First-principles data

crystal & symmetry & case & theory & remark & substitution energy [eV] \\
\hline
cubic Mg6TiO8 & Fm-3m & sodium-for-magnesium substitution (Na_Mg), 1 in 24 & MS-B86bl & doubtful: it includes the strain energy of another functional's geometry & 4.36 \\
trigonal CsMgTlCl6 & P312 & selenium-for-chlorine substitution (Se_Cl), 1 in 18 & r2SCAN & - & 2.47 \\
trigonal GaAl5As3Sb3 & P3m1 & selenium-for-arsenic substitution (Se_As) (next to 3 Al and 1 Ga), 1 in 12 & r2SCAN & doubtful & 0.37 \\
monoclinic Y5S7 & C2/m & bromine-for-sulfur substitution (Br_S) (site 2 of 4), 1 in 21 & rev-vdW-DF2 & doubtful: it includes the strain energy of another functional's geometry & 0.96 \\
double perovskite Sr2AlNbO6 & - & hafnium-for-niobium substitution (Hf_Nb), 1 in 4 & MS1 & doubtful: it includes the strain energy of another functional's geometry & 0.23 \\
monoclinic Zn3PBrI2 & Pm & germanium-for-phosphorus substitution (Ge_P), 1 in 4 & MS0 & doubtful: it includes the strain energy of another functional's geometry & 2.19 \\
orthorhombic Cd3S2Se & Fdd2 & tellurium-for-selenium substitution (Te_Se), 1 in 4 & PBEsol+D3(BJ) & doubtful: it includes the strain energy of another functional's geometry & 0.65 \\
rhombohedral BaVS2O8 & R-3 & chromium-for-vanadium substitution (Cr_V), 1 in 4 & r²SCAN+rVV10 & - & 1.26 \\